Calculations on F substituting for O (site 4 of 4) in MgO8Cl2 in P21/c (1 in 32) with r²SCAN (remark: doubtful: a label or description may not fit the structure that was computed) yield a mean dopant–nearest-neighbour distance of 1.888 angstrom.

Calculations on trigonal Au3InBi in P3m1, no. 156 with GGA-PBEsol yield a DOS near E_F (about ±0.4 eV) of 0.358 states/eV per atom.

Calculations on a neutral vacant Hf site (site 1 of 2) in trigonal Hf3Ta2NbC6 in P-3m1, no. 164 (36-atom supercell, referenced to the pure elements) with SevenNet-l3i5 (machine-learned potential) yield a formation enthalpy of 6.33 eV.

Calculations on orthorhombic ordered Co2HfSi0.5Ge1.5 in Amm2, no. 38 with SevenNet-l3i5 (machine-learned potential) yield a shear sound speed (polycrystalline) of 2.019 km/s and a Debye temperature Θ_D from the average sound velocity of 279.8 K.

With vdW-DF2, we obtain for a neutral H interstitial in monoclinic LiOsCl6 in C2/m, no. 12 (supercell size: 32 atoms) (remark: doubtful) a total magnetic moment per cell of 0.138 Bohr magnetons and a maximum local spin moment of 1.761 Bohr magnetons.

With HSE, we obtain for a neutral vacant Mg site (next to 3 Rh) in hexagonal Ba4Mg2RhCu in P-6m2, no. 187 (supercell size: 32 atoms) a DOS near E_F (about ±0.4 eV) of 0.658 states/eV per atom.

With MS0, we obtain for the (0 1 0) monoclinic Ga2AlAsTe3 surface in Cm, no. 8 (8.2 Å thin film) an electron affinity χ of 4.10 eV.

With GGA-PBEsol, we obtain for cubic Ba2YSnO6 in Fm-3m, no. 225 a ΔH_f of -2.59 eV/atom.

With GGA-PBEsol, we obtain for CaMgAgGaSe4 in I-4 a longitudinal acoustic velocity (polycrystalline average) of 3.739 km/s, a shear sound speed (polycrystalline) of 1.445 km/s and a Debye temperature Θ_D from the average sound velocity of 162.5 K.

Calculations on the (1 0 1) tetragonal TaPt surface in P4/mmm, no. 123 (9.2 Å thin film) with LDA yield an E_vac − E_F of 5.13 eV.

Calculations on monoclinic Hf2CoSn in P21/m, no. 11 with SevenNet-0 (machine-learned potential) (remark: doubtful: it relaxed to a cell whose proportions differ from the given one's by over 8%) yield a bulk modulus K of 98 GPa.

With PET-OMat-S (machine-learned potential), we obtain for a neutral Mn vacancy (next to 2 Co, 1 Fe, 3 Mn and 6 Ni) in Mn2Fe3Co2Ni3 in Pm (30-atom cell, from the pure elements) a formation enthalpy of 1.56 eV.

Calculations on a neutral Pt antisite on the Ir site in cubic IrPt7 in Fm-3m, no. 225 (supercell size: 32 atoms) with HSE yield a DOS near E_F (about ±0.4 eV) of 1.183 states/eV per atom.

Calculations on K substituting for Sr in SrIrIn2 in Cmcm (1 in 8) with HISS yield a DOS near E_F (about ±0.4 eV) of 0.408 states/eV per atom.

Calculations on the (1 1 0) orthorhombic AuGa surface in Pnma, no. 62 (7.8 Å thin film) with GGA-PBEsol yield an E_surf of 0.94 J m⁻².

Calculations on an atomically thin sheet of trigonal ZrSn2Se6 in P-31m, no. 162 (layer count 1) with r²SCAN (remark: doubtful: it includes the strain energy of another functional's geometry) yield a ΔH_f of -0.73 eV/atom.